PBEsol run on HfSn3O8 (Immm, no. 71) finished: atomic volume = 12 Å³/atom
LDA run on CuO (P42/mmc, no. 131), silver substitutional on copper (Ag_Cu), 25% Ag (remark: doubtful: the average over energy may be far from the value at the Fermi level itself, and can even change the other way) finished: density of states within about 0.4 eV of the Fermi energy = 0.543 states/eV per atom
r2SCAN run on TiTaSi4(110) surface (C2/m, no. 12), 3.4 Å film finished: electron work function = 3.9 eV
PET-OMAD-S (machine-learned potential) run on TaV4 (C2/m, no. 12) finished: compression modulus = 167 GPa
LDA run on TiSi (Cmmm, no. 65), neutral titanium on the silicon site (Ti_Si), 32-atom cell finished: density of states within about 0.4 eV of the Fermi energy = 0.656 states/eV per atom
r2SCAN run on anti-K2NiF4-type Ca4Bi2O finished: atomic volume = 27 Å³/atom
PBEsol run on AlBSb2 (R3m, no. 160), mercury substitutional on aluminum (Hg_Al), 1 in 7 finished: cell parameter a = 3.974 Å, c = 20.59 Å, ⟨d⟩ from the doped site to its 4 NNs = 2.687 Å, per-atom volume change ΔV/V0 = 0.058 %
PBE+D3(BJ) run on InGa2AlO6 (R3) finished: calculated largest gap near EF = 2.672 eV, calculated energy separation between the highest filled and lowest empty states = 2.672 eV